Simulation summary

reduced-density amorphous InGaZnO4 (ρ = 4.75 g cm⁻³), Ga atom (bonded to 4 O; 3.09 Å from the defect) at an O vacancy holding two H (charge +2; as one H on metal and a hydroxyl; the missing O was bonded to 1 In, 1 Ga and 1 Zn; nearest metals Ga at 1.8 Å, In at 2.1 Å, Zn at 2.6 Å, Ga at 3.1 Å and Zn at 3.8 Å)
functional: r2SCAN
remark: such values missed their lab check; a learned potential made the glass
⁷¹Ga quadrupolar coupling constant C_Q: 12.2 MHz
electric-field-gradient (EFG) asymmetry η: 0.78